According to HSE06, the (112̄0) surface of rhombohedral ScInSe₂ in R3̄m (3.9 Å thick film) has an EA of 3.26 eV.
At the r²SCAN level, a neutral tellurium vacancy defect (VTe) in a sheet of TeAsCl (periodic cell with 36 atoms) (remark: doubtful) shows an EA of 4.90 eV.
At the vdW-DF3-opt2 level, the (110) surface of monoclinic Bi₂Ti₂O₇ in C2/m (11.2 Å thick film) shows an EA of 4.03 eV.
According to r²SCAN+rVV10, the (010) surface of monoclinic Ga₄Se₃Te₃ in Cm (8.1 Å thick film) has an EA of 3.91 eV.
According to HSE06, the (110) surface of Cs2Zn2STe2 in C2/m (4.1 Å film) has an EA of 1.34 eV.
According to HSE03, an isolated sheet of monoclinic BiSb₃Se₄Te₂ in Cm (3L) (remark: doubtful) has an EA of 4.64 eV.
At the HISS level, the (110) surface of monoclinic MgTl₂Cl₄ in C2/m (10.8 Å thick film) shows an EA of 2.23 eV.
At the HSE06 level, the (112̄0) surface of rhombohedral KTbS₂ in R3̄m (8.0 Å thick film) shows an EA of 1.90 eV.
At the r²SCAN level, the (010) surface of monoclinic Ga₂AlBAs₄ in Cm (5.7 Å thick film) shows an EA of 5.07 eV.
At the r²SCAN+D3(BJ) level, the (112̄0) surface of rhombohedral CdHg₃ZnTe₅ in R3m (9.1 Å thick film) shows an EA of 4.01 eV.
At the rev-vdW-DF2 level, an isolated sheet of hexagonal MnBr₂ in P6₃mc (1-layer slab) shows an EA of 4.75 eV.
At the optPBE-vdW level, the (112̄0) surface of hexagonal RbZnP in P6₃/mmc (6.1 Å thick film) shows an EA of 2.87 eV.
At the HSEsol level, the (100) surface of tetragonal EuFCl in P4/nmm (8.0 Å thick film) shows an EA of 1.31 eV.
At the r²SCAN level, the (010) surface of orthorhombic SrN₆ in Fddd (5.7 Å thick film) shows an EA of 1.66 eV.
At the PBEsol level, the (100) surface of monoclinic CsCaMnCl₆ in C2 (13.8 Å thick film) shows an EA of 5.77 eV.
According to HSE06, the (0001) surface of Sr4HgPb2 in R-3m (9.2 Å film) has an EA of 2.23 eV.